Relaxed structures from a DFT study of these cases:
- bulk polar (Pca21) HfO2; stress-free
- bulk fcc Pt; stress-free
- a shorted capacitor of polar (Pca21) HfO2 (001) between Pt(110) electrodes; 8 cation planes thick, fcc Pt strained to fit the film, abrupt single-domain model

They can include metastable forms, forms that only their symmetry keeps from distorting, and reference structures, such as a clean host or a free molecule. Many lattices were held, and may come from another functional. Learned potentials proposed many of the starting structures, and made any amorphous part.

A periodic stack of film and electrode (48 Hf, 96 O and 56 Pt atoms), relaxed in r2SCAN+rVV10 with its third lattice vector free:
200
Lattice="5.2214 0 0 0 15.0354 0 0.8401 2.0934 31.8075" pbc="T T T"
O 3.303 1.113 0.617
O 0.688 1.794 0.621
O 3.289 6.131 0.564
O 0.675 6.798 0.563
O 3.293 11.144 0.583
O 0.697 11.827 0.565
O 3.959 3.734 1.219
O 1.353 4.157 1.221
O 3.957 8.784 1.223
O 1.335 9.204 1.222
O 3.961 13.753 1.174
O 1.353 14.208 1.18
Hf 2.773 5.146 2.446
Hf 0.161 12.802 2.44
Hf 0.166 2.772 2.476
Hf 0.158 7.784 2.45
Hf 2.775 10.166 2.467
Hf 2.768 15.165 2.454
O 4.527 1.068 3.125
O 1.919 1.824 3.139
O 4.533 6.082 3.113
O 1.923 6.853 3.104
O 4.534 11.104 3.117
O 1.915 11.865 3.113
O 3.832 3.751 3.71
O 1.227 4.175 3.71
O 3.835 8.762 3.705
O 1.222 9.181 3.706
O 3.829 13.77 3.692
O 1.215 14.192 3.695
Hf 2.427 2.803 4.984
Hf 5.036 5.113 4.979
Hf 2.427 7.818 4.974
Hf 5.039 10.131 4.976
Hf 2.421 12.831 4.974
Hf 5.033 15.139 4.977
O 3.272 1.075 5.629
O 0.657 1.834 5.624
O 3.272 6.089 5.624
O 0.662 6.843 5.62
O 3.267 11.098 5.611
O 0.662 11.858 5.624
O 3.971 3.748 6.232
O 1.358 4.173 6.226
O 3.97 8.761 6.22
O 1.361 9.184 6.223
O 3.967 13.768 6.223
O 1.358 14.2 6.224
Hf 5.384 2.789 7.493
Hf 2.772 5.119 7.489
Hf 5.38 7.81 7.483
Hf 2.77 10.145 7.483
Hf 5.386 12.828 7.493
Hf 2.775 15.146 7.496
O 4.541 1.065 8.132
O 1.935 1.842 8.126
O 4.534 6.087 8.14
O 1.924 6.843 8.138
O 4.543 11.094 8.116
O 1.929 11.869 8.13
O 3.837 3.747 8.748
O 1.231 4.173 8.736
O 3.837 8.763 8.727
O 1.225 9.185 8.733
O 3.842 13.766 8.746
O 1.23 14.206 8.748
Hf 2.424 2.784 10.009
Hf 5.042 5.108 9.994
Hf 2.43 7.818 9.987
Hf 5.037 10.152 9.989
Hf 2.413 12.84 10.013
Hf 5.024 15.144 10.019
O 3.245 1.044 10.614
O 0.629 1.867 10.602
O 0.665 6.841 10.643
O 3.246 11.083 10.6
O 0.638 11.887 10.616
O 3.286 6.096 10.661
O 3.968 8.761 11.234
O 1.362 9.186 11.242
O 3.975 3.749 11.268
O 1.357 4.185 11.252
O 3.946 13.758 11.273
O 1.34 14.218 11.276
Hf 5.398 2.77 12.51
Hf 2.785 5.117 12.492
Hf 5.377 7.81 12.469
Hf 2.776 10.173 12.481
Hf 5.387 12.839 12.53
Hf 2.785 15.138 12.546
O 4.605 0.995 13.03
O 2.009 1.926 12.999
O 4.587 11.039 13.033
O 1.942 6.863 13.134
O 1.971 11.925 13.053
O 4.548 6.091 13.2
O 3.864 8.743 13.747
O 3.858 3.755 13.792
O 1.267 4.214 13.772
O 1.219 9.198 13.753
O 3.868 13.727 13.804
O 1.25 14.225 13.804
Hf 2.399 7.872 14.931
Hf 2.417 2.745 14.964
Hf 5.052 5.071 15.01
Hf 4.99 10.173 14.97
Hf 2.381 12.812 15.028
Hf 4.999 15.137 15.036
O 0.516 2.002 15.261
O 3.107 10.931 15.339
O 3.099 15.92 15.274
O 0.5 11.986 15.357
O 0.733 6.818 15.613
O 3.309 6.164 15.7
O 3.898 3.703 16.309
O 1.364 4.201 16.302
O 3.84 8.722 16.304
O 1.221 9.166 16.291
O 3.884 13.657 16.331
O 1.276 14.244 16.339
Hf 5.4 2.651 17.304
Hf 5.231 7.68 17.322
O 4.681 15.875 17.341
Hf 2.836 5.147 17.423
Hf 2.699 10.21 17.361
Hf 5.4 12.751 17.441
Hf 2.816 15.135 17.407
O 2.077 1.963 17.483
O 2.039 12.061 17.484
O 4.627 10.895 17.598
O 4.849 5.665 17.694
Pt 2.517 3.184 19.233
Pt 1.879 7.991 19.167
Pt 0.831 5.508 19.386
Pt 4.867 9.707 19.388
Pt 4.639 14.036 19.694
Pt 2.029 14.15 19.755
Pt 5.126 3.095 19.904
Pt 4.172 7.139 20.028
Pt 2.2 10.468 20
Pt 3.398 16.179 20.932
Pt 3.427 4.75 21.017
Pt 0.794 16.063 21.091
O 1.62 5.504 21.24
Pt 0.673 12.256 21.209
Pt 3.315 12.351 21.33
Pt 5.724 8.701 21.652
Pt 3.122 8.723 21.769
Pt 2.004 2.925 22.577
Pt 4.617 2.893 22.632
Pt 2.033 14.349 22.731
Pt 4.641 14.304 22.71
Pt 4.411 6.582 22.854
Pt 1.78 6.697 22.938
Pt 1.889 10.682 23.056
Pt 4.515 10.686 23.092
Pt 3.195 4.68 24.248
Pt 5.808 4.682 24.245
Pt 0.683 16.19 24.244
Pt 3.287 16.165 24.284
Pt 3.169 8.626 24.506
Pt 5.775 8.601 24.462
Pt 3.25 12.634 24.452
Pt 5.857 12.634 24.459
Pt 4.52 2.936 25.872
Pt 1.907 2.973 25.904
Pt 1.898 6.472 25.884
Pt 4.506 6.469 25.896
Pt 4.535 10.69 25.962
Pt 1.924 10.769 25.993
Pt 1.938 14.456 25.956
Pt 4.552 14.46 25.974
Pt 3.217 8.59 27.202
Pt 5.836 8.579 27.19
Pt 3.232 16.245 27.507
Pt 5.835 16.252 27.505
Pt 3.208 4.716 27.621
Pt 5.83 4.692 27.621
Pt 3.242 12.682 27.649
Pt 5.844 12.677 27.618
Pt 4.558 10.498 28.631
Pt 1.94 10.508 28.677
Pt 4.535 6.832 28.76
Pt 1.922 6.954 28.811
Pt 1.92 2.925 29.205
Pt 4.515 2.934 29.205
Pt 1.95 14.489 29.163
Pt 4.57 14.45 29.196
O 1.897 16.137 30.449
O 4.493 16.197 30.455
O 1.916 6.03 30.576
O 4.534 6.011 30.573
O 4.59 10.942 30.583
O 1.966 11.13 30.578
Hf 3.258 4.946 31.749
Hf 5.864 12.154 31.741
Hf 3.261 14.969 31.745
Hf 5.865 2.175 31.775
Hf 5.875 7.111 31.781
Hf 3.257 10.005 31.798
